First-principles data

When hexagonal IrMgB in P-6m2 is calculated with r2SCAN meta-GGA, the 5d-projected electron count per Ir site in the occupied bands is 8.1, the DOS-weighted average of E − E_F over occupied Ir 5d states is -3.86 eV, the 2p-projected electron count per B site in the occupied bands is 2.7 and the DOS-weighted average of E − E_F over occupied B 2p states is -4.72 eV.
When rhombohedral GaCuPd2Sc4 in R-3m is calculated with r2SCAN meta-GGA, the shortest Sc–Cu bond length is 2.79 Å, the shortest Sc–Pd bond length is 2.81 Å and the shortest Sc–Ga bond length is 2.88 Å.